Calculated properties

We ran PW6B95-D3(BJ)//ωB97X-D3(BJ) on the gas-phase protonolysis SiH3N(CH3)2 + CH3SH → SiH2(N(CH3)2)(SCH3) + H2 and found that its enthalpy change of the reaction at 298 K is -58.9 kJ/mol.
When the gas-phase formation of Nb(OH)4F and HF from Nb(OH)3F2 and H2O by protonolysis is calculated with PW6B95-D3(BJ)//ωB97X-D3(BJ) (remark: the same calculation in ωB97M-V missed its lab check on transition metals' reaction enthalpies), the enthalpy change of the reaction at 298 K is 36.6 kJ/mol.
When the gas-phase reaction CpTa(CO)4 + PH3 → Ta(PH2)(CO)4 + C5H6 is calculated with PBE0-D3(BJ)//ωB97X-D3(BJ) (remark: the same calculation in ωB97M-V missed its lab check on transition metals' reaction enthalpies), the enthalpy change of the reaction at 298 K is 224.9 kJ/mol.
When the gas-phase formation of Zr(OH)3Cl and HCl from Zr(OH)2Cl2 and H2O by protonolysis is calculated with CCSD(T)//ωB97X-D3(BJ) (remark: the same calculation in ωB97M-V missed its lab check on transition metals' reaction enthalpies), the enthalpy change of the reaction at 298 K is 28.8 kJ/mol.
When the gas-phase ligand-exchange reaction CuI + SiH(CH3)3 → CuH + SiI(CH3)3 is calculated with ωB97M-V//ωB97X-D3(BJ) (remark: not checked against measurements), the enthalpy change of the reaction at 298 K is 63.1 kJ/mol, the reaction free energy ΔG at 100 °C and 1 bar is 66.8 kJ/mol, the reaction free energy ΔG at 200 °C and 1 bar is 67.7 kJ/mol, the reaction free energy ΔG at 300 °C and 1 bar is 68.5 kJ/mol and the reaction free energy ΔG at 400 °C and 1 bar is 69.2 kJ/mol.
When the gas-phase addition MoO2(pentane-2,4-dionato)2 + NH3 → Mo(NH2O)(pentane-2,4-dionato)2(OH) (acac: acetylacetonate) is calculated with PW6B95-D3(BJ)//ωB97X-D3(BJ) (remark: not checked against measurements), the enthalpy change of the reaction at 298 K is 166.8 kJ/mol.
When the gas-phase reaction of RuCl4 with HI giving the oxidative-addition product RuHCl4I is calculated with PBE0-D3(BJ)//ωB97X-D3(BJ) (ωB97X-V for some structures) (remark: the same calculation in ωB97M-V missed its lab check on transition metals' reaction enthalpies; a ground state's spin is unsure; spin-contaminated; a species has a lower, rearranged form), the enthalpy change of the reaction at 298 K is 74.9 kJ/mol.
When the gas-phase ligand exchange MoF5 + SiH2Cl2 → MoHF4 + SiHCl2F is calculated with PW6B95-D3(BJ)//ωB97X-D3(BJ) (remark: not checked against measurements), the enthalpy change of the reaction at 298 K is -54.0 kJ/mol.
When the gas-phase ligand exchange Mo((CH3)3CN)2(N(CH3)2)2 + BH3 → MoH((CH3)3CN)2(N(CH3)2) + BH2N(CH3)2 is calculated with ωB97M-V//ωB97X-D3(BJ) (remark: not checked against measurements), the enthalpy change of the reaction at 298 K is -119.6 kJ/mol, the reaction free energy ΔG at 100 °C and 1 bar is -124.1 kJ/mol, the reaction free energy ΔG at 200 °C and 1 bar is -126.2 kJ/mol, the reaction free energy ΔG at 300 °C and 1 bar is -128.4 kJ/mol and the reaction free energy ΔG at 400 °C and 1 bar is -130.8 kJ/mol.
When the CoH(tmeda)Cl + SiHCl3 product channel of the gas-phase Co(tmeda)Cl2 + SiH2Cl2 reaction (tmeda: tetramethylethylenediamine) is calculated with PBE0-D3(BJ)//ωB97X-D3(BJ) (remark: not checked against measurements), the enthalpy change of the reaction at 298 K is 88.3 kJ/mol.
When the gas-phase ligand-exchange reaction IrCl3 + AlI3 → IrCl2I + AlClI2 is calculated with ωB97M-V//ωB97X-D3(BJ) (remark: not checked against measurements; strong spin-orbit coupling is left out), the enthalpy change of the reaction at 298 K is -63.9 kJ/mol, the reaction free energy ΔG at 100 °C and 1 bar is -67.3 kJ/mol, the reaction free energy ΔG at 200 °C and 1 bar is -68.4 kJ/mol, the reaction free energy ΔG at 300 °C and 1 bar is -69.6 kJ/mol and the reaction free energy ΔG at 400 °C and 1 bar is -70.7 kJ/mol.
When the gas-phase ligand-exchange reaction InH(CH3)2 + BH3 → InH2(CH3) + BH2CH3 is calculated with ωB97M-V//ωB97X-D3(BJ) (remark: not checked against measurements), the enthalpy change of the reaction at 298 K is -37.1 kJ/mol, the reaction free energy ΔG at 100 °C and 1 bar is -43.8 kJ/mol, the reaction free energy ΔG at 200 °C and 1 bar is -46.0 kJ/mol, the reaction free energy ΔG at 300 °C and 1 bar is -48.2 kJ/mol and the reaction free energy ΔG at 400 °C and 1 bar is -50.5 kJ/mol.